Simulation summary

crystal; symmetry; case; functional; remark; result
NbMoSSe3; Pmm2; neutral Mo-on-Nb antisite (next to 6 Se), 24-atom cell; HSE06+D3(BJ); -; electronic DOS in a window of about ±0.4 eV centered on the Fermi energy 0.314 states/eV per atom
monoclinic Sn3Pd2Ca3; C2/m, #12; (010) face, d_slab = 9.2 Å; HSE12s; doubtful: the cells may differ in a second way, such as a distortion that only some of them made, so their differences needn't come from the stated change; WF 3.07 eV
hexagonal Bi2ZnSc6; P-62m, #189; -; SevenNet-l3i5 (machine-learned potential); without LO-TO splitting; highest optical phonon frequency at Γ 193 cm^-1
monoclinic Ga3InTeSe3; Cm, #8; -; r2SCAN+D4; -; m_h* (harmonic average over directions) 0.305 m_e
FeIn2Se4; I-42m; (101) surface, 10.3 Å film; LDA; -; WF 4.95 eV
monoclinic Al2B6P2Sb5As; Cm, #8; -; r2SCAN; -; electronic DOS in a window of about ±0.4 eV centered on the Fermi energy 0.096 states/eV per atom
orthorhombic Rb2TeSe2; Cmc2_1, #36; (110) face, d_slab = 19.0 Å; N12-SX; -; ionization potential 4.28 eV
trigonal In5PtY3; P31m, #157; zinc-for-indium substitution (Zn_In) (9-fold site), substituted fraction x = 1/15; HSE06; -; substitution energy E_sub 0.15 eV
tetragonal AlYN2; P-4m2, #115; -; HSE06; -; "calculated widest band gap in the vicinity of the Fermi level 1.962 eV; calculated ε(lowest unoccupied) − ε(highest occupied) 1.962 eV"
monoclinic Pt2SSe2Te; Cm, #8; nitrogen-for-sulfur substitution (N_S) (site 1 of 2), substituted fraction x = 1/6; rVV10; -; substitution energy E_sub 3.57 eV
IrRh2Ni5; I4/mmm; -; MACE-MPA-0 (machine-learned potential); -; "shear modulus (VRH average) 106.7 GPa; isotropic Young's modulus in the Voigt–Reuss–Hill (VRH) scheme 277.9 GPa; single-crystal elastic constant C11 380.5 GPa; single-crystal elastic constant C12 132.3 GPa; single-crystal elastic constant C13 193.2 GPa; single-crystal elastic constant C33 319.6 GPa"
Ta2Pd; Fmmm; (100) surface, 12.7 Å film; HSE06; -; electronic DOS in a window of about ±0.2 eV centered on the Fermi energy 0.615 states/eV per atom
tetragonal ordered Hf0.5Ti0.5Ni4; P4/m, #83; -; optB88-vdW; -; mean atomic volume 12.1 A^3/atom
orthorhombic NiPt5As; Pmmm, #47; gallium-for-arsenic substitution (Ga_As), substituted fraction x = 1/4; PBEsol; -; "electronic DOS in a window of about ±0.4 eV centered on the Fermi energy 1.124 states/eV per atom; total magnetization of the cell 0.000 μB; maximum spin magnetic moment on a single atom 0.688 μB"
tetragonal Cu2Ag; I4/mmm, #139; (110) face, d_slab = 3.8 Å; SevenNet-l3i5 (machine-learned potential); -; specific surface energy 1.15 J m-2
trigonal PtPdGe; P3m1, #156; (11-20) face, d_slab = 4.1 Å; r2SCAN; doubtful; electronic DOS in a window of about ±0.2 eV centered on the Fermi energy 0.591 states/eV per atom
Y2ScAu; Imm2; (100) surface, 3.6 Å film; r2SCAN; -; "average nearest-neighbor distance 2.827 angstrom; slab thickness between the outermost nuclei 2.209 angstrom; shortest interatomic contact 2.731 angstrom"
orthorhombic MoZrGe; Pnma, #62; (001) face, d_slab = 8.3 Å; HSE06; -; electronic DOS in a window of about ±0.2 eV centered on the Fermi energy 0.514 states/eV per atom
tetragonal YMgGe; I4/mmm, #139; (001) face, d_slab = 22.7 Å; r2SCAN; -; electronic DOS in a window of about ±0.2 eV centered on the Fermi energy 0.278 states/eV per atom
cubic AlZnPdTi; F-43m, #216; (110) face, d_slab = 4.4 Å; r2SCAN; -; specific surface energy 1.54 J m-2
hexagonal AuPdO2; P6_3/mmc, #194; neutral palladium antisite on the gold site (Pd_Au), 32-atom cell, μ_i = μ_i(pure element); HSE06; doubtful: it includes the strain energy of another functional's geometry; E_form -0.47 eV
monoclinic MoV2Se6; C2/m, #12; ultrathin sheet, 1 layer thick; r2SCAN; doubtful: the average over energy may be far from the value at the Fermi level itself, and can even change the other way; electronic DOS in a window of about ±0.2 eV centered on the Fermi energy 0.298 states/eV per atom
tetragonal ordered CuIn1.5Ga0.5; P-4m2, #115; tin-for-indium substitution (Sn_In) (site 2 of 3), substituted fraction x = 1/12; MS-B86bl; -; electronic DOS in a window of about ±0.4 eV centered on the Fermi energy 0.309 states/eV per atom
monoclinic Ge2Sn2SeSTe2; Pm, #6; -; PET-OMAD-S (machine-learned potential); -; "shear modulus (VRH average) 20.18 GPa; isotropic Young's modulus in the Voigt–Reuss–Hill (VRH) scheme 51.66 GPa; ω_max(Γ) of the simulation cell 206.8 cm^-1; GeSnSTe–GeSnSeTe mixing energy (R3m endmembers as reference) 2.239 meV/atom; isotropic Poisson ratio (VRH) 0.280; polycrystalline longitudinal sound velocity 3.305 km s⁻¹"
monoclinic Pb3SSeTe; C2/m, #12; (100) face, d_slab = 6.5 Å; r2SCAN; -; electron affinity χ 4.30 eV
tetragonal UCs2O4; I4/mmm, #139; vanadium-for-uranium substitution, substituted fraction x = 1/5; r2SCAN; -; "total magnetization of the cell 1 μB; maximum spin magnetic moment on a single atom 0.120 μB"
monoclinic Cr3Zn2O8; C2/m, #12; -; r2SCAN; -; "electronic DOS in a window of about ±0.4 eV centered on the Fermi energy 0.308 states/eV per atom; spin polarisation of the electronic states near the Fermi level 100 %; maximum spin magnetic moment on a single atom 1.965 μB"
orthorhombic AgHfSc; Pnma, #62; (001) face, d_slab = 12.1 Å; PBEsol; -; electronic DOS in a window of about ±0.2 eV centered on the Fermi energy 1.679 states/eV per atom
tetragonal InZr2Mg; I4/mmm, #139; (100) face, d_slab = 6.5 Å; HSE06; -; calculated band gap E_g 0.00 eV
trigonal Co9Ir15Ru10Cu2; P31m, #157; close dopant pair; HSE06; -; "electronic DOS in a window of about ±0.4 eV centered on the Fermi energy 0.677 states/eV per atom; spin polarisation of the electronic states near the Fermi level -1.43 %; total magnetization of the cell 21.74 μB; maximum spin magnetic moment on a single atom 2.259 μB"
monoclinic Nb2PdTe4Se2; Cm, #8; -; rev-vdW-DF2; doubtful: it includes the strain energy of another functional's geometry; formation energy from the elements -0.45 eV per atom
Y2IrIn; P4/mmm; (110) surface, 12.1 Å film; HSE06; doubtful: it includes the strain energy of another functional's geometry; specific surface energy 1.03 J m-2